Calculations on a P atom (bonded to 3 H, and to Al of the surface) of intact adsorbed PH3 on bare a-Al₂O₃ (surface coverage 0.90 nm⁻²) with r2SCAN ΔSCF on r2SCAN+rVV10 geometries (remark: not checked against measurements; one small patch, and a learned potential made the glass) yield an E_B(P 2p3/2) − E_B(P 2p3/2 of P bonded to 3 H in gas-phase PH₃) of 0.93 eV, a P 2p3/2 CLS in the initial-state approximation, relative to P bonded to 3 H in an isolated PH₃ molecule of 2.27 eV and a final-state contribution to the P 2p3/2 core-level shift relative to P bonded to 3 H in gas-phase PH₃ of -1.34 eV. With HSE06 ΔSCF, we obtain for an N atom (bonded to 3 Ga at 1.91 to 1.95 Å and 1 Al at 1.92 Å; 2.3 Å from the defect's centre; 6.1 Å into the Al0.25Ga0.75N from the interface at the Ga face (0001) of GaN) at interstitial H (charge -1; 4.8 Å into the Al0.25Ga0.75N from the interface at the Ga face (0001) of GaN) in a stack of Al₀.₂₅Ga₀.₇₅N grown pseudomorphically on GaN(0001) (remark: atoms' shifts narrowly missed their lab check; one small model of the interface; the alloy is an ordered stand-in) a N 1s chemical shift relative to the same atom in the absence of the defect of -0.56 eV. With DFT-HSE06, we obtain for Zn on Si's site next to interstitial Cr in diamond cubic Si [Fd-3m] (charge +1, spin 3/2, about C3v symmetry, nucleus: Zn with 4 Si at 2.28 to 2.55 Å and 1 Cr at 2.45 Å, part of the defect, 2.45 Å from the atom with the most spin) (remark: may be spin-contaminated; rough, as it's sensitive to the k-mesh; the isotropic part lacks core polarization) a ⁶⁷Zn principal hyperfine coupling constant (smallest in magnitude) of -1.43 MHz, a middle ⁶⁷Zn A-tensor principal value (ordered by magnitude) of -1.43 MHz and a largest-magnitude principal value of the ⁶⁷Zn hyperfine tensor of 5.43 MHz. Calculations on monoclinic (P21/c) HfO2 with La on 3.12% of the cation sites and H on 1.56% of the anion sites (stress-free, one quasi-random Hf31LaO63H cell) with r2SCAN+rVV10 yield an effective CN of H of 2.8 and an average bond length l_av of H of 2.063 angstrom. Calculations on a single Pb adatom on W(100) with RPBE (remark: the same calculation in r2SCAN+rVV10 missed its lab check on metal adatoms) yield an adatom binding energy relative to the free atom (negative = bound) of -3.888 eV. Calculations on chromium on the silicon sublattice at the Si core of a basal 90° Shockley partial in SiC [P6₃mc] (4H polytype, Burgers vector 1/3⟨1-100⟩, line along ⟨11-20⟩, glide plane (0001), core structure: glide set, with the single-period reconstruction, one defect per 12.3 Å of line) with DFT-r2SCAN (remark: this method missed its lab check in Si) yield a binding energy to the dislocation (positive = attractive) at a Fermi level 0.51 eV above the VBM of 1.34 eV and a binding energy to the dislocation (positive = attractive) at a Fermi level 2.07 eV above the VBM of 1.53 eV. With ωB97M-V/SMD//B3LYP-D4, we obtain for Ge–Si bond cleavage in Ge(SiH₃)(OH)₂-SiH₃ (a cluster model of SiGe) by OH⁻ in aqueous solution (extra explicit waters: 4, etchant: 1 M, mechanism: associative) (remark: this method missed its lab check) a ΔE_elec of the product complex vs. separated reactants of -85.8 kJ/mol. Calculations on a freestanding [001]-oriented nanowire, 0.41 nm in diameter, of HfSi₂ [Cmcm] (one 3-atom HfSi₂ unit per period, alternative magnetic configuration with atomic moments totaling 0.78 μB, the largest 0.72 μB) with RPBE on rescaled r2SCAN geometries (remark: functionals differ widely on its moments) yield an energy per 3-atom cell relative to the spin state with moments of up to 0.25 μB summing to 0.27 μB of 0.002 eV. Calculations on a Ga atom (neighbours O at 1.88, 1.91 and 1.91 Å; nearest metal Ga at 3.00 Å; 3.88 Å from the defect) with the most spin in its sphere at an O vacancy holding one H (charge 0; as H on metal; the missing O was bonded to 3 Ga; nearest metals Ga at 1.9 Å, Ga at 2.1 Å, Ga at 2.1 Å, Ga at 3.1 Å and Ga at 3.6 Å) in amorphous-phase Ga₂O₃ with DFT-r2SCAN (remark: a learned potential made the glass; this form is never the stable one in HSE06) yield a l = 0 component of the spin population in the atom's PAW augmentation sphere of 0.210 electrons, a spin-up minus spin-down p occupancy of the atom's PAW sphere of 0.095 electrons and a n_d↑ − n_d↓ in the atom's PAW sphere of 0.003 electrons. With rev-vdW-DF2, we obtain for N out-diffusion at the Ti(0001) surface (N coverage 1.9 nm⁻², lowest-energy subsurface site (depth ≤ 2.15 Å) → lowest-energy adsorption site) (remark: this method missed its lab check; magnetic, but relaxed without spin) an overall activation energy (no ZPE) of 1.12 eV, a ZPE correction to the activation energy of -0.05 eV and an attempt frequency at 300 °C of 1.1e+13 s⁻¹. With PBEsol on r2SCAN geometries, we obtain for vacancy-mediated migration of Mn in OsAl [Pm3̄m] (substituting for Os, as a complex with a vacant Os site) (remark: not checked against measurements) a solute–vacancy binding energy (positive = attractive) of 0.06 eV. Calculations on the elementary step Ni(CH₂CHCH₂)₂* → Ni(CH₂CHCH₂)* + CH₂CHCH₂* on NiSi(111) (Ni/Si termination) precovered with 5.2 CH₃ per nm² (1.16 nm² surface supercell) with r2SCAN+rVV10//rev-vdW-DF2 (remark: the same calculation in rev-vdW-DF2 missed its lab check on clean surfaces' barriers; the saddle has no imaginary mode on a rigid slab; the surface itself rearranges; the layer rearranges into a higher form than its reference, and a lower one may exist; getting through the layer probably has a higher barrier; the saddle is mainly another motion than the bond's breaking) yield an activation energy (E_a) relative to the adsorbed reactant state of 0.21 eV and a saddle-point energy with respect to the gaseous reactant of -0.34 eV. Calculations on the gas-phase dissociative electron attachment e⁻ + VEt4 → VEt3 + C2H5⁻ with PBE0-D3(BJ)//ωB97X-D3(BJ) (remark: not checked against measurements) yield a thermochemical threshold at 0 K of 2.31 eV. With rev-vdW-DF2//r2SCAN+rVV10, we obtain for the etch step (*N)SiF3 + Cl2(g) → *NCl + SiClF3(g) (Cl2 breaking the last Si-N back bond; once the site has reacted with 2 HF; the site also has a dative bond) on β-Si₃N₄(0001) with surface group densities of 6.0 nm⁻² for NH₂ and 6.0 nm⁻² for NH (1.50 nm² supercell) (remark: not checked against measurements; other bonds change too; the reference surface relaxed to a lower form) an E_rxn (non-interacting products minus non-interacting reactants) of 0.02 eV. Calculations on the (Na_Mg + Na_Mg) complex in MgO (charge -1, spin 1/2, about C2v symmetry, nucleus: Mg with 6 O at 2.07 to 2.19 Å, 4.49 Å from the atom with the most spin, mean of 2 alike) with r2SCAN on HSE06 geometries (remark: HSE06, which gave the structure, may spread the hole too far) yield a ²⁵Mg NQCC of 3.27 MHz and an integrated spin magnetization in the atom's Voronoi volume of 0.001 electrons. Calculations on the gas-phase metathesis of RhH(CO)₄ with SiH₃N(CH₃)₂ to form Rh(N(CH₃)₂)(CO)₄ and SiH₄ with ωB97X-D3(BJ) yield a Rh–H interatomic distance for the bond that reacts in the first reactant of 1.58 angstrom, a Mayer bond index for the Rh-H bond that reacts in the first reactant of 0.78, a Rh partial charge in the first reactant (Hirshfeld scheme) of 0.16 e, a d(Si–N) of the reacting bond in the second reactant of 1.72 angstrom, a Mayer's bond order for the reacting silicon-nitrogen bond in the second-listed reactant of 1.11 and a charge on the silicon centre in the second reactant by Hirshfeld partitioning of 0.34 e. Calculations on the reaction TaCl5 → TaCl4* + Cl* (dissociative adsorption) on Pt(111) clean surface (surface cell area 1.07 nm²) with r2SCAN+rVV10 (remark: its electronic state is in doubt) yield a Bader charge on the reacting Pt atom in the transition state of -0.29 e, a Bader charge on the reacting Ta atom in the transition state of 2.34 e and a Bader charge on the reacting Cl atom in the transition state of -0.41 e. Calculations on Pca2₁ ZrO₂ with Ga on 9.38% and V on 9.38% of the cation sites (zero stress, single Zr₂₆Ga₃V₃O₆₄ SQS, single domain, axis 1 ∥ long axis, axis 3 ∥ P (fluorite reference)) with r2SCAN+rVV10 (remark: the polar phase is strongly distorted) yield a clamped-ion term e33^(0) of 0.50 C m⁻², an internal-strain term of e33 of -1.57 C m⁻² and an unrelaxed-ion elastic constant C33 of 434 GPa. Calculations on an O atom (neighbours Ga at 1.80 Å (which has 4 O), Zn at 1.88 Å (3 O), Zn at 1.93 Å (4 O); 2.96 Å from the defect) at an O vacancy holding one H (charge +1; as H on metal; the missing O was bonded to 2 Ga and 1 Zn; nearest metals Zn at 1.9 Å, Ga at 2.0 Å, Ga at 3.1 Å, Zn at 3.3 Å and Zn at 3.5 Å) in a-GaZnO (Ga:Zn = 1:1) with DFT-r2SCAN (remark: not checked against measurements; a learned potential made the glass; without the cell's charged background, about 0.2 eV higher per unit of positive charge; with the core hole its sign may differ) yield an initial-state chemical shift of the O 1s binding energy from its mean in the defect-free film of 0.12 eV and a ΔE_B(O 1s, initial state) with respect to the same site in the defect-free cell of 0.58 eV. With r2SCAN+rVV10, we obtain for CdI₂-type bilayer CaBr₂, parallel layers, stacking AbC BcA (stacking sequence read from the bottom up, capital letters denote anions) (remark: not checked against measurements) a VBM relative to the vacuum level above (at 0.20 of the way from Γ to K) of -7.810 eV, a wavefunction weight on layer 1 from the bottom at the valence band edge E_v of 50 %, a wavefunction weight on layer 2 from the bottom at the valence band edge E_v of 50 %, a CBM energy at the M point referenced to the top-surface vacuum level of -2.549 eV, a projected weight of the lowest-energy conduction band state on layer 1 from the bottom of 50 % and a projected weight of the lowest-energy conduction band state on layer 2 from the bottom of 50 %. Calculations on an O atom (bonded to 3 Al at 1.77 to 1.88 Å; 4.1 Å from the defect's centre; 3.7 Å into the amorphous Al2O3 from the interface) at an O vacancy with added 2 F (charge 0; 2.4 Å into the amorphous Al2O3 from the interface) in a stack of amorphous InGaZnO₄ capped with amorphous Al₂O₃ with DFT-HSE06 (remark: one small model of the interface) yield an IAO atomic charge of oxygen in the electronic ground state of -0.88 e. With r2SCAN+rVV10, we obtain for a C atom (in C4H10Al; bonded to 3 H and C; one of 2 alike) of reacted AlEt3 (split into C4H10Al (on Ge) and C2H5 (on Ge)) on bare Ge(100), with buckled dimers (p(2×2)) (coverage 0.78 per nm²) (remark: other products may be lower) a carbon–hydrogen bond length of 1.09 angstrom, a bond distance R(C–C) of 1.53 angstrom and a z coordinate relative to the highest non-hydrogen atom of the slab without adsorbate of 1.8 angstrom. Calculations on a wurtzite Al₀.₈₆Sc₀.₁₄N(0001) capacitor with shorted MoSi₂(110) electrodes (8 cation planes thick, ordered alloy with zigzag chains of the rarer cation, tetragonal MoSi2 strained to fit the film, abrupt single-domain model, at the interface that the polarization points toward) with r2SCAN+rVV10 (remark: not checked against measurements; the electrode is strained by up to 7.5%; an electrode reconstructed) yield an areal density of Al(film)–Si(electrode) contacts of 6.6 per nm², a length of the shortest contact between aluminum in the film and silicon in the electrode of 2.54 angstrom, an interatomic distance averaged over Al(film)···Si(electrode) contacts of 2.66 angstrom, an areal density of Al(film)–Mo(electrode) contacts of 6.6 per nm², a length of the shortest contact between aluminum in the film and molybdenum in the electrode of 2.69 angstrom and an interatomic distance averaged over Al(film)···Mo(electrode) contacts of 2.92 angstrom. With RPBE ΔSCF on r2SCAN+rVV10 geometries, we obtain for an O atom (bonded to C, and to 3 Ta of the surface) of intact adsorbed HCOOH on bare Ta(110) (coverage 0.81 per nm²) (remark: not checked against measurements) a BE(O 1s) + Φ(adsorbate-free surface) − BE(O 1s, O bonded to C in HCOOH gas) of -1.95 eV. With RPBE on r2SCAN geometries, we obtain for vacancy-mediated migration of Ge in NbB₂ [P6/mmm] (substituting for Nb, as a complex with a vacant Nb site) (remark: the same calculation in r2SCAN missed its lab check; an upper bound) an activation energy for diffusion with a frozen-in vacancy concentration of 4.18 eV. With DD-r2SCAN, we obtain for interstitial N in bixbyite In2O3 [Ia-3] (net spin 2 μB at charge +1 and 1 μB at charge 0) (remark: from an extrapolated curve; such barriers missed their lab check, and real ones can be far lower) a Marcus electron-capture barrier, q = +1 of 0.05 eV. Calculations on a surface O atom (bonded to 3 Hf, and to Al of the adsorbate; 1.4 Å below the adsorbate-free surface's top heavy atom) beside intact adsorbed AlHMe2 on hydroxylated monoclinic HfO2(-111), with 2.3 terminal OH and 2.3 bridging OH per nm² (coverage 0.76 per nm²) with HSE06 ΔSCF on r2SCAN+rVV10 geometries (remark: its lab check passed, but had no case like this; a bond of the surface opens) yield an O 1s BE (vs. E_vac of the adsorbate-free surface, one-point calibration to experiment) of 535.15 eV and a ΔE_B(O 1s) relative to the substrate line of -0.05 eV. Calculations on the HF₂⁻-induced splitting of the Si–N bond of the water-solvated silicon nitride cluster SiF₃-NHSiH₃ (extra explicit waters: 4, etchant: 1 M, mechanism: associative) with r2SCAN-D4/SMD//B3LYP-D4 (remark: this method missed its lab check) yield a free energy of the pre-reaction complex with respect to the isolated reactants at 25 °C of 25.0 kJ/mol, a ΔG(INT1, adduct) at 25 °C relative to separated reactants of -23.6 kJ/mol, a G(INT2, adduct) − G(separated reactants) at 25 °C of -10.8 kJ/mol, a Gibbs energy of the third reaction intermediate (adduct) minus the summed Gibbs energies of the individual reactants at 25 °C of -59.4 kJ/mol, a ΔG(TS4) vs. separated reactants (Si-N breaks, H transfer, 25 °C) of -31.6 kJ/mol and a ΔG of the product complex vs. separated reactants (25 °C) of -76.0 kJ/mol. With DFT-r2SCAN, we obtain for a V_O–N pair near the SiO₂/Al₀.₂₅Ga₀.₇₅N heterointerface on the polar faces (1.0 Å into amorphous SiO₂ from interface 1 (metal-polar Al₀.₂₅Ga₀.₇₅N(0001)/SiO₂)) (remark: one site in one model; includes a wider rearrangement of the stack; not checked against measurements) a defect passivation energy with a reservoir of N₂ molecules and a mid-gap Fermi level in Al₀.₂₅Ga₀.₇₅N (negative for an exothermic reaction) of -0.04 eV and a passivation reaction energy (negative if exothermic) from NH₃, releasing 3/2 H₂, Fermi level at mid-gap of Al₀.₂₅Ga₀.₇₅N of 0.95 eV. Calculations on a Pca2_1 HfO₂ (010) slab in vacuum (6 cation layers) (polar axis c, 2×1 cell, bare, doped with 1 La for Hf and 1 interstitial H per 53 Å² cell, dopants in the second cation layer at the face with the higher vacuum level before doping) with r2SCAN on r2SCAN+rVV10 geometries (remark: not checked against measurements) yield an energy of solution of hexagonal La₂O₃ with uptake of H₂O and formation of monoclinic HfO₂ of -0.887 eV per La and a vacuum-level shift on doping at the face where the level was initially higher minus that at the face where it was initially lower of -0.02 eV. With DFT-HSE06, we obtain for the (Y_Zr + C_O) complex in monoclinic ZrO₂ (charge state +2, total spin 1/2, O site with CN = 3 (avg. O–Zr 2.09 Å), point group ≈ C1) a spin population summed over all C atoms of 0.51 electrons, a spin population summed over all O atoms of 0.29 electrons, a spin population summed over all Y atoms of 0.00 electrons and a spin population summed over all Zr atoms of 0.20 electrons. Calculations on Ti-doped tetragonal Hf₀.₇₅Zr₀.₂₅O₂ (P42/nmc) with 3.12% of the cation sites substituted (zero external stress, random alloy modelled by one Hf₂₃Zr₈TiO₆₄ SQS) with r2SCAN+rVV10 yield an average dynamical charge of Ti, Born (transverse) of 4.97 e, an average dynamical charge of Hf, Born (transverse) of 5.31 e, an average dynamical charge of Zr, Born (transverse) of 5.40 e and an average dynamical charge of O, Born (transverse) of -2.66 e.